DFT results

rutile SnO2 in P42/mnm, #136, p-type carriers by r2SCAN + SOC => thermopower at 900 K for a doping level of 1e+18 cm⁻³ 707 μV K⁻¹, thermopower at 900 K for a doping level of 1e+19 cm⁻³ 509 μV K⁻¹, thermopower at 900 K for a doping level of 1e+20 cm⁻³ 315 μV K⁻¹, thermopower at 900 K for a doping level of 1e+21 cm⁻³ 147 μV K⁻¹